{"compound": "Cu₆SbSn", "space_group": "P-6m2", "method": "DFT (r2SCAN)", "density of states within about 0.2 eV of the Fermi level [states/eV per atom]": 0.229}
{"compound": "2H-VTe₂", "system": "on the lattice of TaTe2", "method": "rVV10", "density of states within about 0.2 eV of the Fermi level [states/eV per atom]": 0.412, "spin polarisation near the Fermi level [%]": 8.11, "largest spin moment on one atom [μB]": 1.073}
{"compound": "PbCd2Se2Te", "space_group": "P3m1", "method": "SCAN", "density of states within about 0.2 eV of the Fermi level [states/eV per atom]": 0.053}
{"compound": "hexagonal Cr₂N", "system": "+2% uniaxial strain along [1-100]", "method": "r2SCAN-L", "density of states within about 0.2 eV of the Fermi level [states/eV per atom]": 1.080, "energy relative to the unstrained cell [meV/atom]": 3.329, "uniaxial stress, positive in tension [GPa]": 6.307}
{"compound": "ScPt2Zn", "space_group": "Fm-3m", "method": "HSE12s", "density of states within about 0.2 eV of the Fermi level [states/eV per atom]": 0.384, "mean Fermi velocity [10⁵ m/s]": 8.951}
{"compound": "BaCo₂As₂", "space_group": "I4/mmm", "method": "DFT-LDA", "density of states within about 0.2 eV of the Fermi level [states/eV per atom]": 0.970}
{"compound": "MnCo₂B₄", "space_group": "Immm", "method": "DFT (r2SCAN)", "density of states within about 0.2 eV of the Fermi level [states/eV per atom]": 0.391, "spin polarisation near the Fermi level [%]": 12.55, "shear modulus (Hill average) [GPa]": 166.1, "Young's modulus (Hill average) [GPa]": 413.6, "largest spin moment on one atom [μB]": 2.160, "Poisson's ratio (Hill average)": 0.245}
{"compound": "Mg₂Cu₃Si", "space_group": "R-3m", "method": "DFT (r2SCAN)", "density of states within about 0.2 eV of the Fermi level [states/eV per atom]": 0.239}
{"compound": "TaMoAuAl₅", "space_group": "Pmm2", "system": "-0.5% biaxial strain in the (100) plane", "method": "DFT (r2SCAN)", "density of states within about 0.2 eV of the Fermi level [states/eV per atom]": 0.291, "energy relative to the unstrained cell [meV/atom]": 0.603, "mean in-plane stress, positive in tension [GPa]": -1.206}
{"compound": "VNi2Si3", "space_group": "R3m", "method": "DFT (r2SCAN)", "density of states within about 0.2 eV of the Fermi level [states/eV per atom]": 0.555}
{"compound": "Ti₂TaCu", "space_group": "I4/mmm", "method": "DFT (r2SCAN)", "density of states within about 0.2 eV of the Fermi level [states/eV per atom]": 0.780}
{"compound": "Pb₂Hg₃SeTe₄", "space_group": "I4mm", "method": "hybrid DFT (HSE06)", "density of states within about 0.2 eV of the Fermi level [states/eV per atom]": 0.272}
{"compound": "Pd₂Ge", "space_group": "P4/nmm", "system": "+2.4% biaxial strain in the (001) plane", "method": "LAK", "density of states within about 0.2 eV of the Fermi level [states/eV per atom]": 0.188}
{"compound": "CaInSn₄", "space_group": "Immm", "method": "WC", "density of states within about 0.2 eV of the Fermi level [states/eV per atom]": 0.472}
{"compound": "Ca2CoAlO6", "space_group": "C2/m", "method": "vdW-DF2", "density of states within about 0.2 eV of the Fermi level [states/eV per atom]": 0.468, "spin polarisation near the Fermi level [%]": -98.06, "largest spin moment on one atom [μB]": 1.076}
{"compound": "Ni₃AgInBi", "space_group": "P-6m2", "method": "hybrid DFT (HSE06)", "density of states within about 0.2 eV of the Fermi level [states/eV per atom]": 0.325}
{"compound": "WGe", "space_group": "P4/nmm", "method": "SCAN", "density of states within about 0.2 eV of the Fermi level [states/eV per atom]": 0.189, "mean Fermi velocity [10⁵ m/s]": 4.629}
{"compound": "Ca₂TaIr₄Si₃", "space_group": "P-4m2", "method": "rev-vdW-DF2", "density of states within about 0.2 eV of the Fermi level [states/eV per atom]": 0.593}
{"compound": "CoNi₄", "space_group": "I4/m", "method": "DFT (r2SCAN)", "density of states within about 0.2 eV of the Fermi level [states/eV per atom]": 1.148, "spin polarisation near the Fermi level [%]": -75.41, "largest spin moment on one atom [μB]": 1.998}
{"compound": "CsTiS₂", "space_group": "R3m", "method": "r2SCAN+rVV10", "remark": "doubtful", "density of states within about 0.2 eV of the Fermi level [states/eV per atom]": 0.333, "mean Fermi velocity [10⁵ m/s]": 2.047}
{"compound": "FeBr₄", "space_group": "I-42m", "method": "rVV10", "density of states within about 0.2 eV of the Fermi level [states/eV per atom]": 0.835, "spin polarisation near the Fermi level [%]": 99.64, "largest spin moment on one atom [μB]": 3.202}
{"compound": "fluorite-type PbO₂", "method": "TM", "density of states within about 0.2 eV of the Fermi level [states/eV per atom]": 0.299, "mean Fermi velocity [10⁵ m/s]": 2.038}
{"compound": "PtPd₂Au", "space_group": "P4/mmm", "system": "+2% biaxial strain in the (001) plane", "method": "hybrid DFT (HSE06)", "density of states within about 0.2 eV of the Fermi level [states/eV per atom]": 0.922, "mean Fermi velocity [10⁵ m/s]": 3.965, "mean in-plane stress, positive in tension [GPa]": 1.969}
{"compound": "PdNiGe₂", "space_group": "P2₁/m", "system": "at 3 GPa", "method": "BEEF-vdW", "density of states within about 0.2 eV of the Fermi level [states/eV per atom]": 0.348}
{"compound": "BaAg2GeSe3S", "space_group": "Cm", "system": "-0.75% biaxial strain in the (010) plane", "method": "DFT (PBEsol)", "density of states within about 0.2 eV of the Fermi level [states/eV per atom]": 0.011, "energy relative to the unstrained cell [meV/atom]": 0.700, "mean in-plane stress, positive in tension [GPa]": -0.552}
{"compound": "TaW2Sn", "space_group": "Ama2", "method": "WC", "density of states within about 0.2 eV of the Fermi level [states/eV per atom]": 0.462}
{"compound": "AuSi₄Sb₂", "space_group": "C2/m", "system": "-2% biaxial strain in the (001) plane", "method": "DFT (PBEsol)", "density of states within about 0.2 eV of the Fermi level [states/eV per atom]": 0.304, "energy relative to the unstrained cell [meV/atom]": 9.065, "mean in-plane stress, positive in tension [GPa]": -3.533}
{"compound": "InAl₃N₃As", "space_group": "Cm", "method": "WC", "density of states within about 0.2 eV of the Fermi level [states/eV per atom]": 0.180}
{"compound": "HfNb2Si2C5", "space_group": "R3m", "method": "hybrid DFT (HSE06)", "density of states within about 0.2 eV of the Fermi level [states/eV per atom]": 0.262}
{"compound": "Cu₂GeO₃", "space_group": "Imm2", "method": "DFT (r2SCAN)", "density of states within about 0.2 eV of the Fermi level [states/eV per atom]": 0.097}
{"compound": "Fe₂Co₃", "space_group": "P3m1", "system": "-1% uniaxial strain along [0001]", "method": "DFT (r2SCAN)", "density of states within about 0.2 eV of the Fermi level [states/eV per atom]": 0.873, "spin polarisation near the Fermi level [%]": -71.37, "largest spin moment on one atom [μB]": 2.792, "energy relative to the unstrained cell [meV/atom]": 1.400, "uniaxial stress, positive in tension [GPa]": -3.213}
{"compound": "CoGaAl", "space_group": "P4₂/mmc", "method": "LDA (VWN)", "density of states within about 0.2 eV of the Fermi level [states/eV per atom]": 0.506}